{"formula": "UCuSb2", "sg": "P4/nmm", "case": "(100)-oriented surface, 6.4-Å-thick slab", "xc": "PBEsol", "magnetic moment [μB per atom]": 0.6}
{"formula": "FeNi5", "sg": "P4/mmm", "case": "(110)-oriented surface, 5.2-Å-thick slab", "xc": "HSE06", "work function [eV]": 4.3}
{"formula": "AgAlGeO4", "sg": "I-4", "case": "zinc-on-aluminum substitution (ZnAl), 1/5 substitution", "xc": "WC", "remark": "doubtful: it includes the strain energy of another functional's geometry", "substitution energy [eV]": 5.0}
{"formula": "CrMnAs", "sg": "P4/nmm", "xc": "rev-vdW-DF2", "density of states within about 0.4 eV of the Fermi level [states/eV per atom]": 0.946, "largest spin moment on one atom [μB]": 2.585, "measured": "CrMnAs (Cu2Sb type, P4/nmm): ordered moment = 3.14 μB (for Mn, M(II) site, mainly Mn)"}
{"formula": "Ge5Si", "sg": "P31m", "xc": "SCAN", "calculated gap between filled and empty levels [eV]": 0.134}
{"formula": "MgZr5Zn4", "sg": "P4/mmm", "xc": "LDA", "remark": "doubtful: it includes the strain energy of another functional's geometry", "formation energy [eV per atom]": -0.2}
{"formula": "Ag2InSe2S", "sg": "Cc", "xc": "HISS", "density of states within about 0.4 eV of the Fermi level [states/eV per atom]": 0.452}
{"formula": "InGa2Al2P5", "sg": "I-4m2", "case": "neutral P vacancy (next to 2 Al and 2 Ga), 30-atom cell", "xc": "r²SCAN", "calculated widest gap near the Fermi level [eV]": 0.777, "calculated gap between filled and empty levels [eV]": 0.000}
{"formula": "BaPdInGa", "sg": "R3m", "xc": "SevenNet-l3i5 (machine-learned potential)", "lowest optical phonon at the zone centre (negative if imaginary) [cm⁻¹]": 60.82}
{"formula": "SrCa2Ga", "sg": "P4/mmm", "xc": "PET-OMat-S (machine-learned potential)", "bulk modulus [GPa]": 22}
{"formula": "Y5CN4", "sg": "R-3m", "xc": "PET-OMat-S (machine-learned potential)", "formation energy [eV per atom]": -1.4}
{"formula": "MoSi3C4", "sg": "P1", "case": "neutral vacant carbon site (VC) (site 1 of 4), calculated in a cell of 32 atoms", "xc": "PBEsol", "remark": "doubtful: the cells may differ in a second way, such as a distortion that only some of them made, so their differences needn't come from the stated change", "density of states within about 0.4 eV of the Fermi level [states/eV per atom]": 0.337}
{"formula": "CoNiCu3", "sg": "R3m", "case": "(11-20)-oriented surface, 6.2-Å-thick slab", "xc": "HISS", "magnetic moment [μB per atom]": 0.6}
{"formula": "La3Pt3Ge", "sg": "P-1", "case": "zinc-on-germanium substitution (ZnGe), 1/4 substitution", "xc": "MS0", "density of states within about 0.4 eV of the Fermi level [states/eV per atom]": 0.681}
{"formula": "TiRuRhIn", "sg": "F-43m", "xc": "PBEsol", "density of states within about 0.2 eV of the Fermi level [states/eV per atom]": 0.150, "shear modulus (Hill average) [GPa]": 94.22, "Young's modulus (Hill average) [GPa]": 245.9, "elastic constant C11 [GPa]": 323.3, "elastic constant C12 [GPa]": 153.2, "elastic constant C44 [GPa]": 100.9}
{"formula": "SrLa2Cu6", "sg": "P6/mmm", "case": "(10-10)-oriented surface, 19.1-Å-thick slab", "xc": "BEEF-vdW", "work function [eV]": 3.5}
{"formula": "ordered In0.2Al0.8Sb", "sg": "Imm2", "xc": "r2SCAN+D4", "remark": "doubtful: it includes the strain energy of another functional's geometry", "formation energy [eV per atom]": -0.2}
{"formula": "Pt7Zn2", "sg": "P-31m", "xc": "PBEsol", "volume [Å³ per atom]": 15}
{"formula": "CrTiZrN3", "sg": "I4mm", "xc": "r²SCAN", "lattice constant a [Å]": 3.109, "lattice constant c [Å]": 12.94}
{"formula": "rocksalt CdS", "sg": "Fm-3m", "case": "gadolinium-on-cadmium substitution (GdCd), 1/16 substitution", "xc": "HSE06", "remark": "doubtful", "net spin moment of the cell [μB]": 7, "largest spin moment on one atom [μB]": 6.860}
{"formula": "ordered Mg0.5Zn0.5O", "sg": "I-42d", "case": "neutral vacant magnesium site (VMg), (001) biaxial strain ε = +0.75%, 32-atom cell, relative to the pure elements", "xc": "SCAN+rVV10", "remark": "doubtful: it includes the strain energy of another functional's geometry", "formation energy [eV]": 8.6}
{"formula": "Y2Pd6P3", "sg": "P31m", "case": "sulfur-on-phosphorus substitution (SP), 1/9 substitution", "xc": "r2SCAN+D3(BJ)-ATM", "substitution energy [eV]": 0.4}
{"formula": "Ti3Ir2NiGa2Si", "sg": "Amm2", "xc": "MACE-MPA-0 (machine-learned potential)", "shear modulus (Hill average) [GPa]": 66.72, "Young's modulus (Hill average) [GPa]": 173.9, "highest zone-centre vibration of the computed cell [cm⁻¹]": 306.6, "energy of mixing from Ti3Ir2NiGa3 and Ti3Ir2NiSi3 in the P-62m structure [meV/atom]": -1.214, "Poisson's ratio (Hill average)": 0.303, "longitudinal speed of sound in a polycrystal [km/s]": 4.953}
{"formula": "TaWGe", "sg": "P-62m", "case": "(10-10) surface, 6.1 Å film", "xc": "PBEsol", "density of states within about 0.2 eV of the Fermi level [states/eV per atom]": 0.661}